DFT results

CdSe (cadmium selenide) [#186], (11-20) slab, outermost layer CdSe, subsurface CdSe / r2SCAN+rVV10 / surface energy: 0.45 J/m²
alpha-Bi2O3 [P21/c], (010) surface, ending in O over Bi / DFT (r2SCAN) / surface energy: 0.29 J/m²